{"compound": "La6Te4SO", "space_group": "C2/m", "method": "HSE06", "volume [Å^3/atom]": 29}
{"compound": "InCdBiBr5Cl", "space_group": "P1", "method": "HSE06", "volume [Å^3/atom]": 37}
{"compound": "Zn3CdMg2O6", "space_group": "P3m1, trigonal", "method": "r²SCAN+rVV10", "remark": "doubtful: it includes the strain energy of another functional's geometry", "formation enthalpy [eV/atom]": -2.0}
{"compound": "PtCa2B", "space_group": "R3m, rhombohedral", "method": "mBEEF", "remark": "doubtful: it includes the strain energy of another functional's geometry", "formation enthalpy [eV/atom]": -0.4}
{"compound": "NaLiGeF6", "space_group": "P312, trigonal", "method": "r2SCAN", "total (electronic + ionic) dielectric constant": 5}
{"compound": "K2Rb2SeS", "space_group": "Pmn21, orthorhombic", "method": "MACE-MPA-0 (machine-learned potential)", "G_Hill [GPa]": 9.13, "Hill-averaged Young's modulus [GPa]": 23.37, "highest Γ-point phonon frequency of the simulation cell [cm-1]": 180.0, "energy relative to the composition-weighted average of RbKS and RbKSe in their Pnma forms [meV per atom]": 3.927, "Poisson's ratio (Voigt–Reuss–Hill average)": 0.280, "longitudinal sound velocity vl (polycrystalline) [km s⁻¹]": 3.236}
{"compound": "Rb2K2CdSb2", "space_group": "R-3m", "method": "PET-OMat-S (machine-learned potential)", "volume [Å^3/atom]": 48}
{"compound": "Au4MnHf", "space_group": "C2/m, monoclinic", "system": "under +1.5% shear between [010] and [100]", "method": "PBEsol", "lowest zone-center optical phonon frequency (negative if imaginary) [cm-1]": 67.80}